Computed values

| formula | symmetry | system | functional | average DOS within approximately ±0.4 eV of the Fermi level [states/eV per atom] |
|---|---|---|---|---|
| Al2Ga6N5P3 | Cm | Si(P) center (site 3 of 3), site fraction 1/6 | HSE06 | 0.045 |
| Ni2CoWMoSi4 | Cm | - | LAK | 0.435 |